Ca4Hf3O10 in the Ruddlesden-Popper structure, stress-free, space group P21/c, the ideal Ruddlesden-Popper cell's axes a ≤ b, single domain at 0 K and fixed strain; r²SCAN+rVV10 with PBEsol's Born charges and ε∞ (remark: the Ruddlesden-Popper cell can't hold tilts that may lower it); smallest eigenvalue of the static dielectric tensor: 19.0; middle eigenvalue of the static dielectric tensor: 21.6; largest principal static dielectric constant: 22.7
gas-phase dissociative electron attachment e⁻ + B(tBu)Cl2 → BCl2⁻ + tBu; r²SCAN-D4//ωB97X-D3(BJ) (remark: not checked against measurements); thermodynamic threshold energy at 0 K: 2.58 eV
M-phase (P21/c) HfO2 (-101) film with 8 layers of metal ions and vacuum on both sides, 3 O replaced by NH on each surface per 35 Å² cell; r²SCAN on r²SCAN+rVV10 geometries (remark: not checked against measurements); surface energy γ (mean of both faces, relative to the crystal and free NH3 and H2O at 0 K): 3.01 J/m^2; E − E_ref (ref.: bulk monoclinic P21/c with isolated NH3 and H2O at 0 K): 814.3 meV per cation; energy per O-to-NH exchange on the clean film by reaction with NH3 and loss of H2O (products minus reactants): 1.005 eV
ordered Hf0.5Zr0.5O2 (No. 2), indium substituting for hafnium (In_Hf), ordered alloy; r²SCAN with HSE06 band edges + a polaron self-interaction correction (remark: a charge may not be stable; the host's gap may be too narrow; the carriers probably lie mostly on the host's atoms; this method missed its lab check); (+/0) thermodynamic transition level above the valence band edge: 0.66 eV; donor ionization energy (+/0): 4.72 eV; acceptor ionization energy (0/−): 0.77 eV; (0/−) thermodynamic transition level below the conduction band edge: 4.60 eV
C (No. 227), under [100] uniaxial tensile stress; r2SCAN; transverse strain ε⊥ orthogonal to [010] and the load under an applied tensile strain of 15%: -0.3 %; transverse strain ε⊥ orthogonal to [010] and the load under an applied tensile strain of 17.5%: -0.2 %; transverse strain ε⊥ orthogonal to [010] and the load under an applied tensile strain of 20%: 0.1 %; transverse strain ε⊥ orthogonal to [010] and the load under an applied tensile strain of 22.5%: 0.4 %; transverse strain ε⊥ orthogonal to [010] and the load under an applied tensile strain of 25%: 0.7 %; transverse strain ε⊥ orthogonal to [010] and the load under an applied tensile strain of 27.5%: 1.1 %
the reaction CH3NHCH2* → CH3NHCH* + H* on Cu(111); optB88-vdW//rev-vdW-DF2 (remark: the same calculation in rev-vdW-DF2 missed its lab check); ETS − EIS, with the adsorbed reactant as initial state: 1.09 eV
gas-phase dissociation WPhCl5 → WPhCl4 + Cl; r²SCAN-D4//ωB97X-D3(BJ) (remark: not checked against measurements); bond dissociation energy D_0: 2.10 eV
reaction Ir(MeCp)(chd)* → Ir(chd)* + (MeCp)* on Ir(111) precovered with 1.2 (MeCp) per nm², 1.61 nm² cell, chd: 1,3-cyclohexadiene; RPBE//rev-vdW-DF2 (remark: the path may rise further; only an estimate, as no saddle converged; the reactant is unbound in this method, so this means little); ETS − EIS, with the adsorbed reactant as initial state: 2.20 eV
InAs (F-43m) with Si on 3.12% of the As sites (5.6×10²⁰ cm⁻³), periodic array of neutral dopants, at the undoped r2SCAN+rVV10 lattice, site symmetry -43m; r2SCAN (remark: not checked against measurements); average Si nearest-neighbor distance: 2.556 angstrom; off-centre displacement of silicon: 0.00 angstrom; ⟨dNN⟩ of the replaced atom in the pure host: 2.634 angstrom
an isolated pair of neutral C and Zn atoms, lowest electronic state found, positive if the Zn end is positive; scalar-relativistic r²SCAN; electric dipole moment μ(r = 1.5 Å): 2.14 D; electric dipole moment μ(r = 1.6 Å): 2.24 D; electric dipole moment μ(r = 1.8 Å): 2.46 D
isolated W adatom on free-standing 1H-phase monolayer MoS2 with one S vacancy in the top surface, strained biaxially by +6% (tensile); RPBE on r²SCAN+rVV10 geometries (remark: not checked against measurements); ΔE‡ for downward passage through the sheet, relative to the landing site on the upper face: 1.25 eV; Eb(bottom→top) through the sheet, referenced to the landing site: 1.25 eV
ZrO2:Sm (Pca2₁, 12.5% cation-site substitution, 3.12% of O sites vacant for charge balance), no applied stress, one SQS realization with cell contents Zr28Sm4O62; r²SCAN+rVV10 (remark: a more distorted form of the stress-free polar phase is lower); volume/cation: 35.10 Å3; avg. polar displacement of anions vs. ideal fluorite lattice sites: 0.234 angstrom
As substituting for Si at the coincidence interface of C54 TiSi2(001) with two sheets of graphene, one solute atom per 0.59 nm², matched at 1:4 surface cells, rotated by 0.1°, graphene strained by -2.8% and -3.4%, with a the shortest axis and c the longest; rev-vdW-DF2 (remark: the same calculation in r2SCAN missed its lab check; an idealized interface, with no sites tried inside the graphene); free-surface minus interface segregation energy per solute atom (Rice-Wang, negative = embrittling), with the solute on the TiSi2 fracture surface: 0.07 eV
non-crystalline SiO2 with 4.1 surface OH groups per square nanometer, (benzene)(1,3-cyclohexadiene)ruthenium adsorbed on a full inhibitor layer of (dimethylamino)trimethylsilane (bound by SiMe3(NMe2) + H* → SiC3H9* + C2H7N; 2.8 per nm²), 1.45 nm² of surface per supercell; r²SCAN+rVV10 (remark: one patch of a glass that a learned potential made; the slab has a lower form); nearest-neighbor distance from the molecule's H to surface O: 2.42 angstrom; precursor Ru height relative to the top of the undisturbed layer (highest heavy atom): 1.6 angstrom; net Bader charge on the adsorbed molecule: 0.01 e
wurtzite Al0.83Sc0.17N with compensating vacancies on 2.08% of the cation sites and compensating vacancies on 2.08% of the N sites, stress-free, one quasi-random Al39Sc8N47 cell; HSE06 (remark: the same calculation in r2SCAN+rVV10 missed its lab check); piezoelectric coupling coefficient kt^2: 14.9 %
a-InGaZnO (In:Ga:Zn = 5:1:6), Zn atom (bonded to 3 O and 1 H; to 4 O without the defect; 1.68 Å from the defect) at an O vacancy holding two H (charge +2; as one H on metal and a hydroxyl; the missing O was bonded to 1 In, 1 Ga and 1 Zn; nearest metals Zn at 1.7 Å, Ga at 2.0 Å, In at 2.8 Å, Zn at 3.3 Å and Zn at 3.3 Å); HSE06 on r²SCAN geometries (remark: such values missed their lab check; a learned potential made the glass); zinc-67 quadrupolar coupling C_Q: -19.5 MHz
amorphous LaAlO3, reaction La-O + NH3 → La-NH2 + H-O of one molecule with one La-O bond, at one 2.79 Å bond picked for a low transition state, with the attacked La bonded to 6 O, and the leaving O to 4 La at angles of 87°, 127° and 130° to the bond, with the molecule beside it, before it reacts; r²SCAN+rVV10 (remark: a learned potential made the glass; other bonds change too); distance between the attacked La and the leaving O: 3.11 angstrom; distance from the molecule-derived N to the attacked La site: 3.21 angstrom; distance of the transferred hydrogen atom from the molecule's nitrogen atom: 1.03 angstrom; O···H distance (leaving atom to transferred atom): 2.46 angstrom
Na interstitial in a-Y2Si2O7, q = +1, mean over supercells; HSE06 on r²SCAN geometries (remark: not checked against measurements; a learned potential made the glass; a lower path may be missing); ΔE‡ for 10 Å migration from the lowest-energy site: 2.62 eV
inward transport of carbon atoms at the (10-10)-oriented ruthenium surface, 1.4 C atoms per nm², from the lowest-energy adsorption site to the lowest-energy subsurface site at depth ≤ 2.15 Å; r²SCAN+rVV10 + harmonic transition-state theory on rescaled rev-vdW-DF2 geometries and vibrations (remark: a lower route may have been missed); log₁₀ rate constant (s⁻¹) at 200 °C: 2.4; log₁₀ rate constant (s⁻¹) at 300 °C: 4.2; log₁₀ rate constant (s⁻¹) at 400 °C: 5.5
gaseous MoMeF⁺, quartet, cation of: fluoro(methyl)molybdenum; ωB97X-D3(BJ); Mo–C separation: 2.034 angstrom; Mo–F separation: 1.816 angstrom; θ(C–Mo–F): 119 °
beta-Si3N4 (P63/m), interstitial Au, with the pure elements as reservoirs; HSE06 (remark: a lower state may be missing; not checked against measurements); ΔHf (EF = E_VBM + Eg/2): 4.51 eV; stable charge state q at midgap EF: 1 e; formation energy (charge +1, Fermi level at VBM): 1.63 eV; formation energy (charge 0, Fermi level at VBM): 4.93 eV; formation energy (charge -1, Fermi level at VBM): 8.37 eV
am-In2O3, In atom (bonded to 5 O at 2.08 to 2.27 Å), defect-free quenched configuration #4; r2SCAN (remark: such values missed their lab check, which had only other elements; a learned potential made the glass); quadrupole coupling constant C_Q of ¹¹⁵In: -190 MHz; asymmetry ηQ of the quadrupole coupling tensor: 0.31
neutral K atom interacting with a neutral Hg atom in vacuum, energies in the center-of-mass system, classical scattering by the repulsive branch of the lowest state identified; scalar-relativistic ωB97M-V (remark: not checked against measurements); σm at 100 eV: 4.68 Å²; σm at 300 eV: 2.84 Å²; σm at 1000 eV: 1.55 Å²; σm at 3000 eV: 0.804 Å²
gas-phase reaction Si(NMe2)3(NEt2) → Si(NMe2)3 + NEt2; ωB97M(2)//PBE0-D3(BJ) (remark: not checked against measurements); enthalpy of bond dissociation at 298 K: 416.0 kJ mol⁻¹
interstitial H in amorphous In-Zn oxide (In:Zn = 2:1), 168-atom sample no. 7; HISS (remark: a learned potential made the glass; not checked against measurements); Ec − E(+1/-1) between the ground-state sites of the two charge states (q = -1: hydride only): -0.75 eV; thermodynamic (+1/-1) level measured downwards from the conduction band minimum, with the site optimized separately for each charge state: -0.47 eV
W(CO)6 on bare beta-Ga2O3(010), 0.73 intact molecules per nm²; r²SCAN+rVV10 (remark: the surface is metastable, as it has a lower form); Q_Bader(adsorbate), net: 0.15 e; vacuum-level change caused by the adsorbate: -0.72 eV
amorphous In-Ga oxide (In:Ga = 1:1), O atom (neighbours Ga at 1.83 Å (which has 5 O), In at 2.05 Å (5 O), In at 2.12 Å (5 O)), defect-free, quenched sample 4; r2SCAN (remark: not checked against measurements; a learned potential made the glass); O 1s XPS binding energy shift (initial-state approximation) referenced to the mean of all O sites in the defect-free film: -0.43 eV
Si0.75Ge0.25(001) channel strained to Si with HfO2/SiO2 as gate dielectric, O atom (bonded to 2 Si at 1.63 to 1.67 Å with an angle of 141°; 3.4 Å from the defect's centre; 1.0 Å into the amorphous SiO2 from the Si0.75Ge0.25/SiO2 interface at the channel's upper face) at a Si dangling bond (backed by two Si and one Ge) (charge 0; spin moment 1 μB; 0.5 Å into the Si0.75Ge0.25 from the Si0.75Ge0.25/SiO2 interface at the channel's upper face) in a stack; HSE06 (remark: one small model of the interface; the alloy is an ordered stand-in); O IAO charge (ground state): -0.90 e
4H-SiC, sodium substituting for silicon (Na_Si), 4H, Si(k) site, q = -3; HSE06 (remark: from a small supercell, whose images affect the defect strongly); minimum principal value of the onsite force-constant tensor Φii of the sodium atom: 9.6 eV/Å²; intermediate principal on-site spring constant k_mid of sodium: 10.6 eV/Å²; on-site force constant of Na along the stiffest direction: 10.6 eV/Å²
B4 Co1 Sc1 (No. 55), relaxed using the r2SCAN functional, c the shortest axis and b the longest; HSE06; ballistic conductance per unit area across the (001) plane: 0.397 ×10¹⁵ S/m²; ballistic conductance per unit area across the (100) plane: 0.456 ×10¹⁵ S/m²; ballistic conductance per unit area across the (010) plane: 0.408 ×10¹⁵ S/m²; ballistic conductance per unit area across the (110) plane: 0.447 ×10¹⁵ S/m²; ballistic conductance per unit area across the (101) plane: 0.420 ×10¹⁵ S/m²; ballistic conductance per unit area across the (011) plane: 0.405 ×10¹⁵ S/m²
bare NiSi(010), in the setting Pnma, whose b is the shortest axis, Br atom (bonded to H, and to Ni of the surface) of intact adsorbed HBr, coverage 0.89 per nm²; r²SCAN ΔSCF on r²SCAN+rVV10 geometries (remark: its lab check passed, but had no case like this; the thin slab distorts; the surface is metastable, as it has a lower form; at best metastable, as a reacted form is lower); Br 3d5/2 binding energy (referenced to the Fermi level, calibrated to one measured line): 70.75 eV
Al1 Ni1 (No. 221), oxygen atoms inserted at random interstitial positions, 2.8 defects per 100 lattice sites; PBEsol (remark: not fully relaxed); typical O–O nearest-neighbor distance: 5.03 angstrom; typical separation of O from its nearest Al neighbour: 1.79 angstrom; typical separation of O from its nearest Ni neighbour: 1.94 angstrom; typical Al–Al nearest-neighbor distance: 2.82 angstrom; typical separation of Al from its nearest Ni neighbour: 2.44 angstrom; typical Ni–Ni nearest-neighbor distance: 2.80 angstrom